DFT results

Q: What does hybrid DFT (HSE06) give for a Cd substitutional on Zr (Cd_{Zr}) in monoclinic ZrO2 in P21/c, No. 14 (charge -1, spin 1/2, about C1 symmetry, nucleus: O with 2 Zr at 2.10 to 2.15 Å, 1 O at 2.39 Å and 1 Cd at 2.48 Å, with the most spin) (remark: this charge is never the stable one)?
A: The principal component of A(¹⁷O) with the smallest absolute value is 67.0 MHz, the ¹⁷O HFC principal value Aii (second largest in magnitude) is 68.9 MHz, the principal component of A(¹⁷O) with the largest absolute value is -265 MHz and the core correction A1c to the ¹⁷O Fermi-contact hyperfine coupling is 95.7 MHz.

Q: What does transition-state theory on HSE06-D3(BJ)//r2SCAN+rVV10 give for the reaction O-H* + InMe2(dmp) → O-InMe(dmp)* + CH4 (first ligand exchange; dmp = 3-dimethylaminopropyl) on a-InGaZnO4 (6.9 OH/nm²) (A_cell = 1.16 nm²) (remark: r2SCAN+rVV10 missed its lab check on barriers; one patch of a glass that a learned potential made)?
A: The decadic logarithm of the unimolecular rate constant (s⁻¹) for reaction of the adsorbed complex at 100 °C is 1.4, the decadic logarithm of the unimolecular rate constant (s⁻¹) for reaction of the adsorbed complex at 200 °C is 3.6, the decadic logarithm of the unimolecular rate constant (s⁻¹) for reaction of the adsorbed complex at 300 °C is 5.1 and the decadic logarithm of the unimolecular rate constant (s⁻¹) for reaction of the adsorbed complex at 400 °C is 6.2.

Q: What does r2SCAN+rVV10 give for SiMe3(NMe2) adsorbed on bare WC(0001), ending in W (molecular adsorbate, areal density 1.14 nm⁻²) (remark: at best metastable, as a reacted form is lower in r2SCAN+rVV10)?
A: The net Bader charge of the adsorbate is -0.11 e and the change in surface work function due to the adsorbate is -1.64 eV.

Task: estimate the DFT (r2SCAN) result for tungsten interstitial in amorphous LaAlO3 (q = 0, cell-to-cell mean) (remark: a learned potential made the glass).
Answer: Bader charge of W at the migration saddle point 0.54 e, total spin magnetic moment at the top of the migration barrier 0.0 μB, nearest-neighbour distance of W at the migration saddle point 1.86 Å and transition-state strain energy of the glass matrix for migration 5.12 eV

Task: estimate the r2SCAN with a full core hole result for an O atom (neighbours Zn at 1.89 Å (which has 3 O), Zn at 1.95 Å (4 O), Zn at 2.10 Å (5 O), In at 2.19 Å (5 O)) in In-Zn-O in the amorphous phase (In:Zn at. ratio 1:5) (pristine, quenched model 6, 1 eV broadening, energies calibrated against the measured ZnO peak) (remark: such values missed their lab check; a learned potential made the glass).
Answer: O K-edge absorption onset at a cross section of 0.25 Mb 531.85 eV, O K-edge XAS intensity-weighted average energy (IWAE, 528–548 eV) 538.62 eV, E_peak (O K-edge XAS, peak 1 of 4) 533.5 eV, O K-edge XAS peak position (peak 2 of 4) 535.0 eV, E_peak (O K-edge absorption, peak 3 of 4) 537.5 eV and O K-edge XANES peak energy (peak 4 of 4) 540.9 eV

Q: What does harmonic transition-state theory on r2SCAN+rVV10//rev-vdW-DF2 give for the step in which adsorbed CH3C(CH2)O and adsorbed O react to give adsorbed CH3C(CH)O and adsorbed OH on W(110) (remark: the same calculation in rev-vdW-DF2 missed its lab check on barriers)?
A: The log10 of the forward rate coefficient in s⁻¹ per surface site at 200 °C, for unit coverages of the reactants is -0.9, the log10 of the forward rate coefficient in s⁻¹ per surface site at 300 °C, for unit coverages of the reactants is 1.5, the log10 of the forward rate coefficient in s⁻¹ per surface site at 400 °C, for unit coverages of the reactants is 3.2 and the base-10 logarithm of the per-site reverse rate constant in s⁻¹ at 300 °C and unit coverages is 7.0.

Q: What does hybrid DFT (HSE06) give for interstitial Ir in zinc-blende GaAs in F-43m (charge +2, spin 1/2, about Cs symmetry, nucleus: Ga with 4 As at 2.44 to 2.47 Å, 4.1 Å from the atom with the most spin, mean of 2 alike) (remark: the isotropic part lacks core polarization)?
A: The ⁶⁹Ga principal hyperfine coupling constant (smallest in magnitude) is 70.9 MHz, the intermediate-magnitude principal value of the ⁶⁹Ga hyperfine tensor is 72.3 MHz and the ⁶⁹Ga principal hyperfine coupling constant (largest in magnitude) is 94.4 MHz.

Q: What does DFT (r2SCAN) give for Ag_i in CDO (SiCOH), CH3/Si = 2/3 (q = 0, cell-to-cell mean) (remark: the glass is a bond-switching model)?
A: The Bader charge of Ag at the migration saddle point is 0.08 e, the total spin magnetic moment at the top of the migration barrier is 1 μB, the nearest-neighbour distance of Ag at the migration saddle point is 2.31 Å and the transition-state strain energy of the glass matrix for migration is 0.14 eV.

Q: What does r2SCAN+rVV10 give for Os/NiSi(010) (single adatom, clean surface, Pnma setting with b shortest) (remark: this method missed its lab check on barriers; probably depends on the cell's size; the thin slab distorts; the surface is metastable, as it has a lower form)?
A: The hopping diffusion barrier along the second easiest direction is 2.464 eV.

Task: estimate the r2SCAN+rVV10 result for a gain peak (mostly the O-H stretch of OH bonded to Hf and Si) in the infrared difference spectrum (after less before, reacting groups only, field normal to the surface, 20 cm-1 line width) of the step Hf-O-H* + SiMe3(NMe2) → Hf-O-SiMe3* + HNMe2 (earlier: HfCl4 binds at O-H and loses Cl as HCl, then H2O replaces the grafted group's Cl with OH, releasing HCl (three times)) on α-cristobalite SiO2(101) slab bearing 4.9 single silanols (≡Si-OH) per square nanometer of surface (1.6 nm² per periodic cell) (remark: not checked against measurements; the product may have lower forms).
Answer: increase in IIR per cell, reported as one line of the same peak amplitude 9.7 km/mol

Q: What does DFT (r2SCAN) give for an interstitial Cr atom (Cr_{i}) in cubic CaF2 (minimum-energy geometry along the jump path) (remark: depends on the cell's size; the supercell may bias an open shell's anisotropy; not checked against measurements)?
A: The diagonal component of the isotropic elastic dipole tensor, P11 = P22 = P33 (charge state +1, EF at VBM, positive for lattice expansion) is 7.6 eV.

Task: estimate the RPBE result for diffusion of the interstitial N along the Σ5 (310)[001] symmetric tilt grain boundary in CsCl-type RhAl (remark: not checked against measurements).
Answer: segregation energy relative to the same defect in bulk RhAl (negative = favourable) -2.44 eV

Task: estimate the RPBE//r2SCAN+rVV10 result for the reaction AlCH3(g) → AlCH3* (adsorption of a growth species) on H-terminated AlN(0001) (three-quarters of the surface atoms H-terminated, A = 1.00 nm² per cell) (remark: not checked against measurements).
Answer: adsorbate binding energy Eb (negative if bound) -2.61 eV

Q: What does r2SCAN+rVV10 give for a loss peak (mostly the Si-H stretch of SiH bonded to three Ge) in the infrared difference spectrum (after less before, reacting groups only, field normal to the surface, 20 cm-1 line width) of the step Si-H* + SiMe3(NMe2) → Si-SiMe3* + HNMe2 on Si0.5Ge0.5(100)-(2×1), with one H on each dimer atom (1.2 nm² cell) (remark: not checked against measurements; one random arrangement of the alloy; the product may have lower forms)?
A: The loss of infrared intensity per cell, expressed as that of a single line of equal height is 18 km/mol.

Q: What does hybrid DFT (HSE06) give for a N–Al defect pair (N_{O}–Al_{Y}) in C-type Y2O3 (charge 0, spin 1/2, on the Y site with 6 O at a mean 2.28 Å, about C1 symmetry, nucleus: O with 4 Y at 2.22 to 2.31 Å, 4.69 Å from the atom with the most spin) (remark: the sign means little, as η is near 1)?
A: The quadrupolar coupling constant χ of oxygen-17 is 0.86 MHz and the asymmetry of the EFG tensor is 0.96.

Task: estimate the HSE06 on r2SCAN geometries result for an O atom (bonded to 3 In and 1 Zn; 3.00 Å from the defect) at an O vacancy with one H 2.6 Å away (charge -1; as H on metal; the missing O was bonded to 3 In and 1 Zn; the metals nearest to the vacant site are In at 1.8 Å, Zn at 2.3 Å, In at 2.3 Å, In at 2.6 Å and Zn at 2.8 Å) in amorphous In-Ga-Zn-O (In:Ga:Zn = 2:1:3) (remark: such values missed their lab check; a learned potential made the glass; it may ionize in a larger cell; metals trap two of the electrons, and in HSE06 such forms are almost never as stable as charge +1).
Answer: ¹⁷O NMR quadrupolar coupling parameter C_Q -3.09 MHz